{"compound": "NbRu₂Ta", "space_group": "P4/mmm, #123", "method": "PET-MAD-S 1.6 (machine-learned potential)", "remark": "doubtful: it relaxed to a cell whose proportions differ from the given one's by over 8%", "V/N [Å³ per atom]": 15.8}
{"compound": "BN", "space_group": "F-43m", "method": "GGA-PBEsol", "electron effective mass m* [mₑ]": 0.38}
{"compound": "PtPdSe2S2", "space_group": "P21/c", "method": "GGA-PBEsol", "lattice parameter along the a axis [Å]": 5.669, "b-axis length [Å]": 7.999, "cell length c [Å]": 5.533, "density [g cm⁻³]": 6.930, "avg. NN distance rNN [Å]": 2.284, "lattice angle β of the conventional cell [deg]": 90.66}
{"compound": "NiVAs2", "space_group": "Pmn21", "system": "+1.6% uniaxial strain along [100]", "method": "GGA-PBEsol", "lattice parameter along the a axis [Å]": 3.421, "b-axis length [Å]": 5.511, "cell length c [Å]": 6.118, "density [g cm⁻³]": 7.471, "avg. NN distance rNN [Å]": 2.394, "min. Ni–1NN distance [Å]": 2.405}
{"compound": "InSc5N5Sb", "space_group": "P3m1", "method": "LDA", "calculated Eg [eV]": 0.00}
{"compound": "LiInO2", "space_group": "R-3m", "method": "GGA-PBE", "isotropic shear modulus μ (Hill approximation) [GPa]": 40.25, "E_Hill [GPa]": 105.7, "single-crystal elastic constant C11 [GPa]": 224.2, "single-crystal elastic constant C12 [GPa]": 76.89, "single-crystal elastic constant C13 [GPa]": 36.58}
{"compound": "AsBiGaIn", "space_group": "R3m, #160", "method": "PET-OMAD-S (machine-learned potential)", "B0 [GPa]": 45}
{"compound": "BaAg2ZrTe4", "space_group": "Cmm2", "method": "r²SCAN", "wavenumber of the lowest-lying optical phonon at the Brillouin zone centre (negative if imaginary) [cm⁻¹]": 27.41}